Calculated properties

| Formula | Symmetry | Case | Functional | Remark | Result |
|---|---|---|---|---|---|
| rhombohedral Cr2MnGeS6 | R3 | - | SCAN+rVV10 | - | maximum local spin moment 4.337 μB |
| TaRu3 | P63/mmc | neutral Ru vacancy, 24-atom cell, Ru-rich | PBEsol | - | E_f 2.35 eV |
| trigonal Ge2SSe | P3m1 | substitutional As on the S site (site 1 of 3), on 1 of 12 sublattice sites | N12 | doubtful: it includes the strain energy of another functional's geometry | substitutional energy 0.61 eV |
| tetragonal Pd3Pt(1 0 0) | I4/mmm | 5.8 Å thick | r²SCAN | - | E_surf 1.82 J/m^2 |